{"formula": "MoO2I2(ads) → MoOI2(ads) + O(ads) on the Mo(111) surface", "xc": "harmonic transition-state theory on r2SCAN+rVV10//rev-vdW-DF2", "remark": "the same calculation in rev-vdW-DF2 missed its lab check on barriers; it probably has a faster way to split", "log10 of the fraction of gas-phase collisions with the surface that lead to reaction at 300 °C": 0.0}
{"formula": "reaction Ir(MeCp)(cod)* → Ir(cyclo[CCH2CH2CHCHCH2CH2CH])(MeCp)* + H* on Ir(111) precovered with 0.6 (MeCp) per nm²", "case": "1.61 nm² cell, cod: 1,5-cyclooctadiene", "xc": "harmonic transition-state theory on optB88-vdW//rev-vdW-DF2", "remark": "the same calculation in rev-vdW-DF2 missed its lab check on clean surfaces' barriers; any barrier to entering the layer is left out; may be too fast, as any rise to the separated fragments isn't counted", "log10 γ (reaction probability per gas-phase collision with the surface, no blocking by the layer, 300 °C)": -0.5}
{"formula": "reaction Rh(acac)(cod)* → Rh(cyclo[CH2CH2CHCHCH2CHCHCH])(acac)* + H* on Rh(111) precovered with 3.8 NH per nm²", "case": "1.57 nm² cell, acac: acetylacetonate, cod: 1,5-cyclooctadiene", "xc": "harmonic transition-state theory on optB88-vdW//rev-vdW-DF2", "remark": "the same calculation in rev-vdW-DF2 missed its lab check on clean surfaces' barriers; any barrier to entering the layer is left out; may be too fast, as any rise to the separated fragments isn't counted", "log10 γ (reaction probability per gas-phase collision with the surface, no blocking by the layer, 300 °C)": 0.0}
{"formula": "reaction Ru(EtCp)(dmpd)* → Ru(dmpd)* + (EtCp)* on Ru(0001) precovered with 3.8 NH per nm²", "case": "1.59 nm² cell, dmpd: 2,4-dimethylpentadienyl", "xc": "harmonic transition-state theory on rev-vdW-DF2", "remark": "this method missed its lab check on clean surfaces' barriers; any barrier to entering the layer is left out; the saddle is mainly another motion than the bond's breaking; may be too fast, as any rise to the separated fragments isn't counted", "log10 γ (reaction probability per gas-phase collision with the surface, no blocking by the layer, 300 °C)": -6.2}
{"formula": "reaction Cu(iPr-amd)* → Cu(CH3CH(CH2)NC(CH3)NCH(CH3)CH3)* + H* on Al-terminated θ-CuAl2(001) precovered with 3.8 CH3 per nm²", "case": "1.83 nm² cell, iPr-amd: N,N'-diisopropylacetamidinate", "xc": "harmonic transition-state theory on r2SCAN+rVV10//rev-vdW-DF2", "remark": "the same calculation in rev-vdW-DF2 missed its lab check on clean surfaces' barriers; the surface itself rearranges; the search may have missed a lower arrangement of the layer; may be too fast, as any rise to the separated fragments isn't counted", "log10 γ (reaction probability per gas-phase collision with the surface, no blocking by the layer, 300 °C)": 0.0}